First-principles data

## H-covered Si(001)-2×1, band of the Si-H stretch of SiH2 bonded to two Si (the higher in wavenumber of 2 such; one mode per cell) at the reacting site before the step H* + H* → H2(g) (with one atom from each of two neighbouring top atoms that aren't dimerised (SiH-H and GeH-H); each site atom also has an outer H), 2.4 nm² cell
rev-vdW-DF2 results
harmonic normal-mode frequency: 2127 cm-1

## NiSi(111) surface reaction SiI2N(C(CH3)(NCH(CH3)2))(CH(CH3)2) → iPr-amd + SiI2 (Ni/Si termination, all species adsorbed), iPr-amd: N,N'-diisopropylacetamidinate
harmonic transition-state theory on RPBE//rev-vdW-DF2 results
remark: close to its periodic image, so may depend on the cell's size; further bonds break past the saddle
decadic logarithm of the forward rate coefficient in s⁻¹ at 200 °C: 2.7
decadic logarithm of the forward rate coefficient in s⁻¹ at 300 °C: 4.5
decadic logarithm of the forward rate coefficient in s⁻¹ at 400 °C: 5.8